CoNi3GeSi3 (space group Pm, No. 6) was studied in GGA-PBE, where its density of states within about 0.2 eV of the Fermi energy equals 0.291 states/eV per atom. Within GGA-PBE, KHgCl3 (space group Pm-3m, No. 221) is found to have a density of states within about 0.2 eV of the Fermi energy of 0.089 states/eV per atom. Fe2Co (space group R32) (-1.5% biaxial strain in the (0001) plane) was studied in LDA, where its density of states within about 0.2 eV of the Fermi energy equals 1.369 states/eV per atom. Within revPBE, WCoAl2 (space group P4/mmm, No. 123) is found to have a density of states within about 0.2 eV of the Fermi energy of 0.525 states/eV per atom and a ⟨vF⟩ of 4.206 10⁵ m/s.